ZnSnO2 (P4mm) by LDA => volume 16.1 Å³ per atom
HfSeTe (P3m1), uniaxial strain ∥ [1-100]: -1.5% by PBE+D3(BJ) => volume 26.2 Å³ per atom